Holes in Ba3ScTe5 (P6_3/mcm) was studied in HSE06 + spin-orbit coupling, where its S (900 K, doping 1e+19 cm⁻³) equals 3 μV/K and its S (900 K, doping 1e+20 cm⁻³) equals 2 μV/K.
Holes in Ag2CdS4Sn (Pm) was studied in HSE06 + spin-orbit coupling, where its S (900 K, doping 1e+18 cm⁻³) equals -146 μV/K, its S (900 K, doping 1e+19 cm⁻³) equals 192 μV/K, its S (900 K, doping 1e+20 cm⁻³) equals 284 μV/K and its S (900 K, doping 1e+21 cm⁻³) equals 132 μV/K.
Holes in Bi4STe5 (Cm) was studied in r²SCAN + spin-orbit coupling (remark: The undoped crystal's own electrons and holes change the coefficient by 10 μV/K or more up to 10¹⁹ per cm³ at 300 K, up to 10²⁰ at 600 K and up to 10²⁰ at 900 K, and the second set's often at heavier doping and lower temperature too. Those values hang on the gap, and on giving electrons and holes the same relaxation time. r2SCAN usually makes a gap too narrow. HSE06 gives these bands a gap of 0.04 eV), where its S (900 K, doping 1e+18 cm⁻³) equals 2 μV/K and its S (900 K, doping 1e+19 cm⁻³) equals 17 μV/K.
Electrons in zinc sulphide (P3m1) was studied in r²SCAN + spin-orbit coupling, where its S (900 K, doping 1e+18 cm⁻³) equals -429 μV/K, its S (900 K, doping 1e+19 cm⁻³) equals -236 μV/K and its S (900 K, doping 1e+20 cm⁻³) equals -88 μV/K.
Within r²SCAN + spin-orbit coupling, holes in In2SeTe (P-6m2) (remark: The undoped crystal's own electrons and holes change the coefficient by 10 μV/K or more up to 10¹⁸ per cm³ at 600 K and up to 10¹⁹ at 900 K, and the second set's often at heavier doping and lower temperature too. Those values, of which some even have their sign reversed, hang on the gap, and on giving electrons and holes the same relaxation time. r2SCAN usually makes a gap too narrow. HSE06 gives these bands a gap of 0.59 eV) is found to have a S (900 K, doping 1e+18 cm⁻³) of -5 μV/K.
Electrons in hexagonal Sb2Te (P-3m1) was studied in r²SCAN + spin-orbit coupling (remark: The undoped crystal's own electrons and holes change the coefficient by 10 μV/K or more up to 10¹⁹ per cm³ at 300 K, up to 10²⁰ at 600 K and up to 10²⁰ at 900 K, and the second set's often at heavier doping and lower temperature too. Those values, of which some even have their sign reversed, hang on the gap, and on giving electrons and holes the same relaxation time. r2SCAN can close a real gap), where its S (900 K, doping 1e+18 cm⁻³) equals -17 μV/K, its S (900 K, doping 1e+19 cm⁻³) equals -25 μV/K and its S (900 K, doping 1e+20 cm⁻³) equals -95 μV/K.
Within r²SCAN + spin-orbit coupling, holes in BaSnSr (Pnma) (remark: The undoped crystal's own electrons and holes change the coefficient by 10 μV/K or more up to 10¹⁹ per cm³ at 600 K and up to 10²⁰ at 900 K, and the second set's often at heavier doping and lower temperature too. Those values, of which some even have their sign reversed, hang on the gap, and on giving electrons and holes the same relaxation time. r2SCAN usually makes a gap too narrow. HSE06 gives these bands a gap of 0.33 eV) is found to have a S (900 K, doping 1e+19 cm⁻³) of 14 μV/K.
Holes in Ag2MgO4 (I4_1/a) was studied in HSE06 + spin-orbit coupling, where its S (900 K, doping 1e+18 cm⁻³) equals 890 μV/K, its S (900 K, doping 1e+19 cm⁻³) equals 692 μV/K, its S (900 K, doping 1e+20 cm⁻³) equals 494 μV/K and its S (900 K, doping 1e+21 cm⁻³) equals 299 μV/K.